Computed values

crystal  space group  case  theory  remark  result
Pb₃Sn₂S₂Se₃  R3m  -1.5% equibiaxial strain in (112̄0)  HISS+SOC  -  strain energy 6.376 meV per atom; mean biaxial stress (tension positive) -0.533 GPa
Cd₂AlBiO₆  R3  -  OFR2  doubtful: it includes the strain energy of another functional's geometry  heat of formation -1.56 eV/atom
In₃Ga₃N₅As  P3m1  -  DFT (r2SCAN)  -  heat of formation -0.20 eV/atom
Au₂In₂BiSb  P4̄m2  ε_biax = +3% in the (001) plane, all other strains zero  DFT (r2SCAN)  -  avg. NN distance rNN 2.959 Å; smallest first-neighbour distance of antimony 3.081 Å; distance from antimony to the furthest atom in its first coordination sphere 3.481 Å